According to r2SCAN+rVV10, C10H14Cu2I2N4Se2 (space group P21/c) has a formation energy of -0.07 eV atom⁻¹.